{"compound": "a-InGaZnO₄ at a low density of 4.75 g/cm³", "system": "O atom (bonded to 2 In and 1 Ga; 3.94 Å from the defect) at an O vacancy (charge 0; the missing O was bonded to 2 In and 1 Zn; nearest metals Zn at 1.6 Å, In at 1.9 Å, In at 2.5 Å, Ga at 3.0 Å and Ga at 3.5 Å)", "method": "HSE06 on r2SCAN geometries", "remark": "such values missed their lab check; a learned potential made the glass", "¹⁷O QCC (C_Q) [MHz]": 4.16}
{"compound": "amorphous In-Zn-O with In:Zn = 5:1", "system": "O atom (bonded to 3 In and 1 Zn; 3.92 Å from the defect) at interstitial H (charge -1; as H on metal; nearest metals In at 1.9 Å, In at 1.9 Å, Zn at 2.8 Å, Zn at 2.9 Å and In at 3.1 Å)", "method": "r2SCAN", "remark": "such values missed their lab check; a learned potential made the glass; usually not the lowest form at this charge; includes a lasting rearrangement of the glass; the sign means little, as η is near 1", "¹⁷O QCC (C_Q) [MHz]": 1.46, "asymmetry parameter of the nuclear quadrupole interaction": 0.91}